Calculated properties

## monoclinic TaWZr₂C₄ (P2/m, No. 10)
PBEsol results
remark: doubtful
density: 10.75 g/cm³